Computed values

Sr₃ZrHf₂O₉ (Cmmm) / r2SCAN meta-GGA / crystallographic density D_x 6.765 g cm⁻³ / average nearest-neighbour interatomic distance 2.220 angstrom / a-axis length 5.828 angstrom / lattice constant b 17.48 angstrom / lattice parameter c 4.120 angstrom / average bond length from Hf to its 6 closest atoms 2.055 angstrom
In₂Ga₂AlSbAs₄ (Cm) / DFT (PBE) / crystallographic density D_x 5.002 g cm⁻³ / average nearest-neighbour interatomic distance 2.543 angstrom / a-axis length 14.11 angstrom / lattice constant b 4.251 angstrom / lattice parameter c 10.38 angstrom / lattice angle β of the conventional cell 119.3 deg
BaSrHf₂O₆ (P4/mmm) / r2SCAN meta-GGA / crystallographic density D_x 7.888 g cm⁻³ / average nearest-neighbour interatomic distance 2.244 angstrom / a-axis length 5.867 angstrom / lattice parameter c 4.146 angstrom / average bond length from Hf to its 6 closest atoms 2.074 angstrom
Ti₄Fe₃Co (Im3̄m) / DFT (PBE) / crystallographic density D_x 6.682 g cm⁻³ / average nearest-neighbour interatomic distance 2.564 angstrom / a-axis length 5.922 angstrom / average bond length from Fe to its 8 closest atoms 2.564 angstrom / average bond length from Co to its 8 closest atoms 2.564 angstrom